r2SCAN+U predicts that K9NaNi5O10 (space group I4, tetragonal) has a net spin moment of 0.00 μB per atom. PET-MAD, anharmonic (SCPH), static frequency at 300 K, on a structure that the potential relaxed and DFT didn't predicts that AlN2Sc (space group Pna21, orthorhombic) (temperature: 300) has a lowest static optical phonon frequency at Γ (SCPH, ML potential, 300 K) of 161 cm-1. r2SCAN gives the (100) surface of ErHf3Ru4 (space group Im-3m, cubic) a work function Φ of 3.73 eV. Boltzmann equation in the hybrid HSE06 predicts that spinel magnesium orthogermanate (temperature: 300) has an average κL at 300 K (HSE06, BTE) of 31.52 W/m-K, a min. principal κL (300 K, BTE, HSE06) of 31.52 W/m-K, a lattice thermal conductivity anisotropy ratio κ_max/κ_min at 300 K (BTE, HSE06) of 1.00, a mean relative phonon linewidth at 300 K (BTE, HSE06) of 0.87 % and a ratio of coherences' conductivity κC to total lattice thermal conductivity at 300 K (Boltzmann equation, HSE06) of 2.20 %. r2SCAN gives Cs8Po (space group I4/m, tetragonal) (wavelength: 555, thickness: 200) an a* (+ red, − green) of 20, a colour coordinate b* of 12, a C* of 24, a planar-surface αs of 66 %, a daylight transmittance at a film thickness of 200 nm of 12 % and a spectral bandwidth of optical hyperbolicity of 0.00 eV. Boltzmann equation in PET-MAD, on a structure that the potential relaxed and DFT didn't gives CuLaO3 (space group Pnma, orthorhombic) (temperature: 300) a fractional contribution of the wave-like channel to κph at T = 300 K from the BTE using a machine-learning potential (MLP) of 4.45 %, a four-phonon scattering rate normalized to the total rate for heat-carrying phonons at 300 K (BTE with MLP force constants) of 4.0 %, a Λ at κ_cum/κL = 0.5 (MLP-based phonon BTE, 300 K) of 36.2 nm, an aa component of the lattice thermal conductivity tensor at 300 K (phonon Boltzmann equation, ML interatomic potential) of 4.28 W/m-K, a lattice thermal conductivity along the b axis at 300 K from the Boltzmann transport equation with a machine-learning potential of 10.90 W/m-K and a c-axis lattice thermal conductivity at 300 K from the Boltzmann transport equation with a machine-learned potential of 5.58 W/m-K. r2SCAN+rVV10 gives Au2Zn3 (space group Cmcm, orthorhombic) a shear modulus G of 37 GPa and a Young's modulus (Y) of 102 GPa. PBEsol gives AlTi4Si2N8 (space group R3m) a theoretical density of 4.34 g/cm^3, an energy above the lowest-energy combination of other phases of 72 meV/atom and a N(EF) of 0.21 per eV per atom. r2SCAN gives InO6SnTa (space group P312, trigonal) a calculated E_gap of 3.69 eV. r2SCAN+rVV10 predicts that the (021) surface of Ca4F6O2 (space group Cmmm, orthorhombic) has a surface energy per unit area of 0.51 J m⁻². Boltzmann equation in PET-MAD, on a structure that the potential relaxed and DFT didn't gives Mg2N2Zn (space group I4/mmm, tetragonal) (temperature: 300, grain: 20) a mean lattice thermal conductivity κL at 300 K (BTE, machine learning potential) of 40.60 W/m-K, a lattice thermal conductivity (LTC) along the highest-LTC direction, MLFF-based BTE, 300 K of 46.32 W/m-K, a lattice thermal conductivity along the least conductive direction at 300 K (BTE, machine-learned potential) of 37.74 W/m-K, a MLIP-based Boltzmann-transport lattice thermal conductivity anisotropy (highest/lowest direction) at 300 K of 1.23, an average lattice thermal conductivity without isotope scattering at 300 K from the Boltzmann transport equation with a machine-learned interatomic potential of 46.83 W/m-K and an average phonon broadening relative to mode frequency at 300 K from the BTE with a machine-learning force field of 0.78 %. PBEsol predicts that the (0001) surface of C3ClSTa4 (space group R3m, rhombohedral) has a surface energy per unit area of 0.05 J m⁻². a model fitted to full electron-phonon transport (PBEsol, on bands fitted to HSE06's) gives GaLi2PrS4 (space group I-42m, tetragonal) (carriers: electrons) a highest direction-averaged electron power factor (PF), modelled by a fit to full matrix elements of 5.3 μW/(cm K²). r2SCAN gives InNb6Si (space group Pmna, orthorhombic) a shear modulus G of 56 GPa and a Young's modulus (Y) of 151 GPa. r2SCAN+rVV10 gives the (0001) surface of Ba2ISb (space group R-3m, rhombohedral) (remark: may be polar) a surface energy per unit area of 0.67 J m⁻². HSE06 gives B2LaNa3S6 (space group P21/c, monoclinic) a calculated lowest direct bandgap of 3.73 eV, a theoretical density of 2.54 g/cm^3 and an energy above the lowest-energy combination of other phases of 27 meV/atom. r2SCAN gives the (110) surface of niobium iron antimonide (space group F-43m, cubic) (nonmagnetic calculation) a work function Φ of 4.12 eV. r2SCAN+rVV10 predicts that the (100) surface of KRbTe4Zn3 (space group Ima2, orthorhombic) (remark: may be polar) has a surface energy per unit area of 0.76 J m⁻². HSE06 gives CuGaHg2Se4 (space group I-42m, tetragonal) (temperature: 300) a HSE06 BTE lattice thermal conductivity κL in the best-conducting direction at 300 K of 1.54 W/m-K, an isotopically pure mean κL at 300 K (HSE06, BTE) of 1.38 W/m-K, a relative weight of the four-phonon channel in the scattering of phonons that carry heat, from HSE06-based Boltzmann transport at 300 K of 31.0 %, a cutoff MFP giving half of the total lattice thermal conductivity at 300 K by the BTE with the HSE06 hybrid functional of 37.8 nm, a κ_lat (a axis, 300 K, HSE06 BTE) of 1.54 W/m-K and a lattice thermal conductivity κb at 300 K from HSE06 BTE calculations of 1.54 W/m-K. Boltzmann equation in r2SCAN+U predicts that CuMoO2 (space group R-3m, rhombohedral) (temperature: 300) (remark: without scattering by spins) has a r2SCAN+U direction-averaged lattice thermal conductivity κL at 300 K of 24.4 W/m-K, a lattice thermal conductivity along the least conductive direction at 300 K (BTE, r2SCAN+U) of 19.99 W/m-K and a κ_lat anisotropy ratio (max/min) at 300 K from BTE calculations using r2SCAN with a Hubbard U correction of 1.66. r2SCAN+U predicts that V2O2ClF (space group I4/m) has a theoretical density of 3.68 g/cm^3. an independent-particle absorption spectrum (r2SCAN, shifted to HSE06's gap) gives Ca2IrNbO6 (space group P21/c, monoclinic) a calculated offset of the absorption edge above Eg of 0.17 eV, a birefringence at 589 nm of 0.079 and a n(589 nm) of 2.59. r2SCAN+rVV10 predicts that CsKS (space group F-43m, cubic) has a mean atomic volume of 35.0 A^3/atom. HSE06 predicts that Cs2SnZn (space group Cmcm, orthorhombic) has a mean atomic volume of 45.1 A^3/atom.